Computed values

Crystal; Symmetry; System; Functional; Remark; Result
ScAl7N8; No. 8; O in an interstitial position, alloy with ordered site occupancies; r2SCAN with HSE06 band edges; "a lower state may be missing; a charge may not be stable; the carriers may be the host's own; the host's gap may be too narrow"; "transition level above valence band (+2/+1) 0.13 eV; transition level below conduction band (+2/+1) 5.22 eV"
o-HfO2; No. 29; As in an interstitial position; DD-RSH-CAM; "a lower state may be missing; not converged with the cell's size; an unsure finite-size correction; this method missed its lab check"; "transition level above valence band (+5/+3) 2.74 eV; transition level below conduction band (+5/+3) 4.37 eV"
monoclinic As2Se3; -; Ge at the As position, 4e Wyckoff site, 3 Se neighbours, mean distance 2.42 Å; r2SCAN+rVV10 with HSE06 band edges; "a charge may not be stable; this method missed its lab check"; "transition level above valence band (+1/0) 0.72 eV; transition level below conduction band (+1/0) 1.27 eV; transition level above valence band (0/-1) 0.76 eV; transition level below conduction band (0/-1) 1.24 eV"
substitutional N at one Se site next to a vacant Se site in the same Se plane of freestanding single-layer 2H-WSe2; -; -; r2SCAN+rVV10+SOC; such values missed their lab check; "transition level above valence band (+1/0) -0.34 eV; transition level below conduction band (+1/0) 1.75 eV; transition level relative to the vacuum level (+1/0) -5.43 eV; transition level above valence band (0/-1) 0.41 eV; transition level below conduction band (0/-1) 1.00 eV; transition level relative to the vacuum level (0/-1) -4.67 eV"
4H-SiC; -; C vacancy defect, at the k site of C, total magnetic moment 1 μ_B for q = -1 and 0 μ_B for q = -2; HSE06; "one charge is never the lowest (negative U); this level is far from its measurements"; "transition level above valence band (-1/-2) 2.73 eV; transition level below conduction band (-1/-2) 0.41 eV"
ferroelectric LiTaO3; -; Sb at the Li position; G0W0 from r2SCAN + r2SCAN relaxation energies; "an unsure finite-size correction; the host's gap is unsure; not converged with the cell's size; not checked against measurements"; transition level above valence band (+4/+2) 3.37 eV
HfZrO4; No. 7; Cu at the Hf position, μ_tot(q = +2) = 3 μB, μ_tot(q = +1) = 4 μB, q = +1 in a metastable atomic configuration; r2SCAN; "the same atoms are lower as another defect; one charge is never the lowest (negative U); one charge would lose its carrier to a band; this method missed its lab check"; "transition level above valence band (+2/+1) -0.19 eV; transition level below conduction band (+2/+1) 4.66 eV"
Te_S point defect in suspended monolayer 1T-HfS2; -; -; r2SCAN+rVV10; such values missed their lab check; "transition level above valence band (+2/0) -0.20 eV; transition level below conduction band (+2/0) 1.83 eV; transition level relative to the vacuum level (+2/0) -6.91 eV"